Simulation summary

* Pt3Ni7(110) slab (Pmm2), 6.3 Å thick layer: PET-OMat-S (machine-learned potential) γ_surf 1.8 J/m2
* La3PSe2 (Immm): DFT-PBEsol formation energy from the elements -1.9 eV/atom
* Tl2ZrS3 (P2_1/m): revPBE0 calculated maximum gap around the Fermi energy 2.133 eV, calculated energy gap between occupied and unoccupied states 2.133 eV
* MoFe2Al (Fm-3m): MGGAC (remark: not the ground state; doubtful) DOS within ~0.2 eV of E_F 1.008 states/eV per atom, mean Fermi speed 2.608 10⁵ m/s, spin polarization around the Fermi energy -49.09 %, highest spin magnetic moment among all atomic sites 2.006 μB